formula  space group  system  method  thermoelectric power at 600 K and a carrier density of 1e+18 cm⁻³ [uV/K]  thermoelectric power at 600 K and a carrier density of 1e+19 cm⁻³ [uV/K]  thermoelectric power at 600 K and a carrier density of 1e+20 cm⁻³ [uV/K]  thermoelectric power at 600 K and a carrier density of 1e+21 cm⁻³ [uV/K]
Sr3WO6  Cc  electrons  r²SCAN + SOC  -684  -486  -288  -87